Simulation summary

1. TiCo4Ge6 (titanium cobalt germanide) [I-42m]: PET-OMat-S (machine-learned potential) isotropic shear modulus μ (Hill approximation) 63.12 GPa, Hill Young's modulus EH 164.2 GPa, elastic stiffness constant C11 241.6 GPa, elastic stiffness constant C12 76.61 GPa, elastic stiffness constant C13 83.72 GPa, elastic stiffness constant C33 268.8 GPa